DFT results

crystal; symmetry; case; functional; result
trigonal RaGeTeO₆; P312; temperature: 300; r²SCAN; "phonon thermal conductivity κ_ph in the direction where it is highest, from the Boltzmann equation with r2SCAN at 300 K 9.52 W m⁻¹ K⁻¹; r2SCAN phonon thermal conductivity κ_ph in the direction of poorest heat conduction at 300 K 3.98 W m⁻¹ K⁻¹; lattice thermal conductivity anisotropy κ_max/κ_min at 300 K (r2SCAN) 2.4; average LTC at 300 K excluding isotope scattering, from r2SCAN Boltzmann transport calculations 7.78 W m⁻¹ K⁻¹; mean ratio of phonon line width to phonon frequency at 300 K (DFT-BTE, r2SCAN) 1.1 %; MFP below which phonons contribute 50% of κ_lat at 300 K (r²SCAN, BTE) 22.2 nm"
Ga3SbO7; R-3c; -; r²SCAN; average volume per atom 11.1 Å^3/atom
cubic Cs₂Sn₂O₃; I2₁3; -; r2SCAN+rVV10; net spin moment 0.00 Bohr magnetons per atom
monoclinic YAlSb₂O₈; P2/c; -; HSE; theoretical E_g 3.99 eV